Simulation summary

Mo2CoNiSi8 (molybdenum cobalt nickel silicide) in #10 / DFT-PBE / mean distance from the Mo site to its 8 nearest neighbours: 2.596 Å